Simulation summary

With DD-PBE0 on HSE06 geometries, we obtain for In on Si's site next to Se on Si's site in diamond cubic Si (Fd-3m) (charge 0, spin 1/2, about C3v symmetry) (remark: probably depends on the cell's size) a sum of In atomic spin populations of 0.02 electrons, a sum of Se atomic spin populations of 0.04 electrons and a sum of Si atomic spin populations of 0.94 electrons. With DD-PBE0 on HSE06 geometries, we obtain for palladium on the indium site in bixbyite indium oxide (charge 0, spin 1/2, on the In site with 6 O at a mean 2.18 Å, about Ci symmetry) a sum of In atomic spin populations of 0.01 electrons, a sum of O atomic spin populations of 0.35 electrons and a sum of Pd atomic spin populations of 0.64 electrons.